Calculated properties

r2SCAN gives an interstitial O₂ molecule in amorphous In-Ga-Zn oxide (In:Ga:Zn = 1:4:1) (remark: a learned potential made the glass; not checked against measurements, and a related check on crystals missed) a standard deviation over sites beside voids of the transition level (0/-2) of 0.18 eV, a standard deviation over sites beside voids of the transition level (0/-1) of 0.34 eV and a standard deviation over sites beside voids of the transition level (-1/-2) of 0.25 eV.